Computed values

the gas-phase protolysis Ir(acac)(CO)2 + HI → IrI(CO)2 + Hacac (Hacac: acetylacetone (enol), acac: acetylacetonate) was studied in transition-state theory with Eckart tunneling on PW6B95-D3(BJ)//ωB97X-D3(BJ) (remark: the same calculation in ωB97M-V missed its lab check on rates), where its log10 k at 100 °C (high-pressure limit, k in cm³ molecule⁻¹ s⁻¹) equals -21.9, its log10 k at 200 °C (high-pressure limit, k in cm³ molecule⁻¹ s⁻¹) equals -20.1, its log10 k at 300 °C (high-pressure limit, k in cm³ molecule⁻¹ s⁻¹) equals -19.0 and its log10 k at 400 °C (high-pressure limit, k in cm³ molecule⁻¹ s⁻¹) equals -18.1.
the gas-phase reaction HfCp2Cl2 + cyclo[NHSiH2NHSiH2] → Hf(cyclo[NSiH2NHSiH2])Cp2Cl + HCl (second reactant: a molecular model of a silazane ring of two Si; surface modeled: silicon nitride) was studied in transition-state theory with Eckart tunneling on r2SCAN-D4//ωB97X-D3(BJ) (remark: not checked against measurements; a structure keeps a stray imaginary mode), where its log10 k at 100 °C (high-pressure limit, k in cm³ molecule⁻¹ s⁻¹) equals -20.7, its log10 k at 200 °C (high-pressure limit, k in cm³ molecule⁻¹ s⁻¹) equals -19.0, its log10 k at 300 °C (high-pressure limit, k in cm³ molecule⁻¹ s⁻¹) equals -18.2 and its log10 k at 400 °C (high-pressure limit, k in cm³ molecule⁻¹ s⁻¹) equals -17.8.
Within transition-state theory with Eckart tunneling on ωB97M-V//ωB97X-D3(BJ), the gas-phase reaction MoOCl4 + HCOOH → MoO(HCOO)Cl3 + HCl (remark: this method missed its lab check on rates; overstated, as the saddle lies below the reactants) is found to have a log10 k at 100 °C (high-pressure limit, k in cm³ molecule⁻¹ s⁻¹) of -12.8, a log10 k at 200 °C (high-pressure limit, k in cm³ molecule⁻¹ s⁻¹) of -13.0, a log10 k at 300 °C (high-pressure limit, k in cm³ molecule⁻¹ s⁻¹) of -13.0 and a log10 k at 400 °C (high-pressure limit, k in cm³ molecule⁻¹ s⁻¹) of -13.1.
the gas-phase ligand-exchange reaction MoOCl4 + AlH(CH3)2 → MoH(O)Cl3 + Al(CH3)2Cl was studied in transition-state theory with Eckart tunneling on PBE0-D3(BJ)//ωB97X-D3(BJ) (remark: not checked against measurements; in ωB97M-V at 300 °C it's limited by collisions, so only an upper bound; a lower saddle may exist; overstated, as the saddle lies below the reactants), where its log10 k at 100 °C (high-pressure limit, k in cm³ molecule⁻¹ s⁻¹) equals -9.5, its log10 k at 200 °C (high-pressure limit, k in cm³ molecule⁻¹ s⁻¹) equals -9.4, its log10 k at 300 °C (high-pressure limit, k in cm³ molecule⁻¹ s⁻¹) equals -9.4 and its log10 k at 400 °C (high-pressure limit, k in cm³ molecule⁻¹ s⁻¹) equals -9.4.